First-principles data

Formula	Space group	Case	Theory	Remark	Result
Ba2Cu2HfSe5	C2/m	-	DFT-r2SCAN	-	frequency of the highest optical mode at Γ in the computed cell 208.4 cm^-1
MoSiGe	P3212	external pressure of 3 GPa	EV93	doubtful: the gap is so narrow that the bands may be crossed or inverted	theoretical band gap E_g 0.07 eV
Cu2SnGeO6	Pmm2	-	PBEsol+SOC	not the ground state	electronic density of states near the Fermi level (within about 0.2 eV) 0.298 states/eV per atom; maximum local spin moment 0.504 μB; magnitude of the largest atomic orbital magnetic moment 0.046 μB
TiWSi2O8	Imm2	-	r²SCAN+rVV10	-	ΔH_f -2.73 eV/atom
Nb3Se2	I4/mmm	-	rVV10	-	mean atomic volume 20.4 A^3/atom
Heusler MnCo2Ge	-	external pressure of 10 GPa	DFT-HSE06	without LO-TO splitting	highest-frequency Γ mode without LO–TO splitting 305 cm^-1
In2Ga2N3Sb	Pm	-	HISS	-	mean atomic volume 16.6 A^3/atom
LuZrZn6	P-6m2	-	r²SCAN+D3(BJ)-ATM	-	ΔH_f -0.32 eV/atom
WPd3	I4/mmm	-	PET-OMat-S (machine-learned potential)	-	lowest q = 0 optical phonon frequency ν_opt (minus sign if imaginary) 108.9 cm^-1
Ba2CuO2I	R-3m	-	DFT-PBEsol	-	lowest q = 0 optical phonon frequency ν_opt (minus sign if imaginary) 43.84 cm^-1; direction-averaged optical dielectric constant 4.212; orientation-averaged phonon thermal conductivity at 300 K 3.170 W/(m K); 300 K lattice thermal conductivity (LTC) transverse to the c axis 3.407 W/(m K); c-axis lattice thermal conductivity at 300 K 2.698 W/(m K); directionally averaged lattice thermal conductivity at 300 K without isotope scattering 3.180 W/(m K)
CdHgSeTe	Pm	+0.8% axial strain in the [001] direction	DFT-PBEsol	without LO-TO splitting	highest-frequency Γ mode without LO–TO splitting 170 cm^-1
Ti3Sn	Pm-3m	+1% uniaxial strain along [111], other dimensions held	DFT-HSE06	-	theoretical band gap E_g 0.00 eV
scandium disilicide (ScSi2)	P21/m	at the lattice parameters of TiSi2	rev-vdW-DF2	-	electronic density of states near the Fermi level (within about 0.2 eV) 0.340 states/eV per atom
Ta2MoWS8	P1	-	rVV10	-	mean atomic volume 19.2 A^3/atom
SrAl2GaSi	I4mm	-	vdW-DF3-opt2	-	electronic density of states near the Fermi level (within about 0.2 eV) 0.449 states/eV per atom
Mo2Cr3Fe	R-3m	-	DFT-r2SCAN	-	cell parameter a 4.693 Å; lattice constant c 11.88 Å; density ρ 8.876 g/cm³; mean nearest-neighbour (NN) spacing 2.492 Å; minimum first-shell coordination distance d_min of Cr 2.347 Å; maximum first-shell bond length around chromium 2.399 Å